We ran PBEsol+DMFT at 600 K, paramagnetic on spinel Cr2CdO4 [Fd-3m] and found that its largest instantaneous local moment along one axis by DMFT is 3.07 μB, its paramagnet's largest lasting local moment along one axis by DMFT is 2.9 μB and its gap of the paramagnet by DMFT is 2.9 eV.

We ran PBEsol+DMFT at 600 K, paramagnetic on TcLi2Br6 [R-3] and found that its largest instantaneous local moment along one axis by DMFT is 3.06 μB and its paramagnet's largest lasting local moment along one axis by DMFT is 2.8 μB.

When CrLiCs2Br6 [P-3m1] is calculated with PBEsol+DMFT at 600 K, paramagnetic, the largest instantaneous local moment along one axis by DMFT is 3.30 μB and the paramagnet's largest lasting local moment along one axis by DMFT is 3.1 μB.

When Cr2SiO4 [Fddd] is calculated with PBEsol+DMFT at 600 K, paramagnetic, the largest instantaneous local moment along one axis by DMFT is 3.93 μB, the paramagnet's largest lasting local moment along one axis by DMFT is 3.9 μB and the gap of the paramagnet by DMFT is 2.1 eV.

We ran PBEsol+DMFT at 600 K, paramagnetic on double perovskite MoMnBa2O6 and found that its largest instantaneous local moment along one axis by DMFT is 4.81 μB, its paramagnet's largest lasting local moment along one axis by DMFT is 4.8 μB and its gap of the paramagnet by DMFT is 1.9 eV.

We ran PBEsol+DMFT at 600 K, paramagnetic on zinc-blende CoO and found that its largest instantaneous local moment along one axis by DMFT is 2.87 μB, its paramagnet's largest lasting local moment along one axis by DMFT is 2.8 μB and its gap of the paramagnet by DMFT is 2.7 eV.

When Na3Ni2AlO6 [C2] is calculated with PBEsol+DMFT at 600 K, paramagnetic, the largest instantaneous local moment along one axis by DMFT is 1.88 μB, the paramagnet's largest lasting local moment along one axis by DMFT is 1.8 μB and the gap of the paramagnet by DMFT is 1.3 eV.

We ran PBEsol+DMFT at 600 K, paramagnetic on ilmenite TiCoO3 and found that its largest instantaneous local moment along one axis by DMFT is 2.88 μB and its paramagnet's largest lasting local moment along one axis by DMFT is 2.9 μB.

We ran PBEsol+DMFT at 600 K, paramagnetic on Ga2MnO4 [Fd-3m] and found that its largest instantaneous local moment along one axis by DMFT is 4.85 μB, its paramagnet's largest lasting local moment along one axis by DMFT is 4.8 μB and its gap of the paramagnet by DMFT is 3.6 eV.

When ZnMnGa4Se8 [P-4] is calculated with PBEsol+DMFT at 600 K, paramagnetic, the largest instantaneous local moment along one axis by DMFT is 4.80 μB, the paramagnet's largest lasting local moment along one axis by DMFT is 4.8 μB and the gap of the paramagnet by DMFT is 1.8 eV.

When MnHg2Br6 [P-31m] is calculated with PBEsol+DMFT at 600 K, paramagnetic, the largest instantaneous local moment along one axis by DMFT is 4.87 μB, the paramagnet's largest lasting local moment along one axis by DMFT is 4.9 μB and the gap of the paramagnet by DMFT is 2.0 eV.

We ran PBEsol+DMFT at 600 K, paramagnetic on double perovskite WMnBa2O6 and found that its largest instantaneous local moment along one axis by DMFT is 4.82 μB, its paramagnet's largest lasting local moment along one axis by DMFT is 4.8 μB and its gap of the paramagnet by DMFT is 2.5 eV.

We ran PBEsol+DMFT at 600 K, paramagnetic on Li3NiCr2O6 [P-1] and found that its largest instantaneous local moment along one axis by DMFT is 3.04 μB, its paramagnet's largest lasting local moment along one axis by DMFT is 2.9 μB and its gap of the paramagnet by DMFT is 2.4 eV.

When Ni2Li3SbO6 [C2/m] is calculated with PBEsol+DMFT at 600 K, paramagnetic, the largest instantaneous local moment along one axis by DMFT is 1.92 μB, the paramagnet's largest lasting local moment along one axis by DMFT is 1.9 μB and the gap of the paramagnet by DMFT is 4.3 eV.

We ran PBEsol+DMFT at 600 K, paramagnetic on Mn2LiF5 [Cmcm] and found that its largest instantaneous local moment along one axis by DMFT is 4.93 μB, its paramagnet's largest lasting local moment along one axis by DMFT is 4.9 μB and its gap of the paramagnet by DMFT is 6.4 eV.

We ran PBEsol+DMFT at 600 K, paramagnetic on MnNa2GeO4 [Pc] and found that its largest instantaneous local moment along one axis by DMFT is 4.85 μB, its paramagnet's largest lasting local moment along one axis by DMFT is 4.8 μB and its gap of the paramagnet by DMFT is 3.6 eV.

When Mn3Rb2O4 [C2/c] is calculated with PBEsol+DMFT at 600 K, paramagnetic, the largest instantaneous local moment along one axis by DMFT is 4.80 μB, the paramagnet's largest lasting local moment along one axis by DMFT is 4.8 μB and the gap of the paramagnet by DMFT is 2.5 eV.

When Mo2NiO6 [Pnnm] is calculated with PBEsol+DMFT at 600 K, paramagnetic, the largest instantaneous local moment along one axis by DMFT is 1.87 μB and the paramagnet's largest lasting local moment along one axis by DMFT is 1.8 μB.

When zincochromite (Cr2ZnO4) is calculated with PBEsol+DMFT at 600 K, paramagnetic, the largest instantaneous local moment along one axis by DMFT is 3.05 μB, the paramagnet's largest lasting local moment along one axis by DMFT is 2.9 μB and the gap of the paramagnet by DMFT is 3.0 eV.

When Mn2SrBaO6 [P6_3/mmc] is calculated with PBEsol+DMFT at 600 K, paramagnetic, the largest instantaneous local moment along one axis by DMFT is 3.14 μB, the paramagnet's largest lasting local moment along one axis by DMFT is 2.9 μB and the gap of the paramagnet by DMFT is 1.8 eV.

When MnCd3S4 [P-43m] is calculated with PBEsol+DMFT at 600 K, paramagnetic, the largest instantaneous local moment along one axis by DMFT is 4.81 μB, the paramagnet's largest lasting local moment along one axis by DMFT is 4.8 μB and the gap of the paramagnet by DMFT is 1.7 eV.

We ran PBEsol+DMFT at 600 K, paramagnetic on La2YMn3P3O3 [P4/nmm] and found that its largest instantaneous local moment along one axis by DMFT is 4.39 μB, its paramagnet's largest lasting local moment along one axis by DMFT is 4.3 μB and its gap of the paramagnet by DMFT is 0.6 eV.

When spherocobaltite (CoCO3) is calculated with PBEsol+DMFT at 600 K, paramagnetic, the largest instantaneous local moment along one axis by DMFT is 2.90 μB, the paramagnet's largest lasting local moment along one axis by DMFT is 2.9 μB and the gap of the paramagnet by DMFT is 4.7 eV.

We ran PBEsol+DMFT at 600 K, paramagnetic on MgCdCr4O8 [F-43m] and found that its largest instantaneous local moment along one axis by DMFT is 3.06 μB, its paramagnet's largest lasting local moment along one axis by DMFT is 2.9 μB and its gap of the paramagnet by DMFT is 2.9 eV.